Calculated properties

With HSE06, we obtain for GaZnPS in R3m, #160 a calculated smallest direct gap of 2.90 eV and a calculated electronic band gap E$_{g}$ with SOC included of 2.75 eV.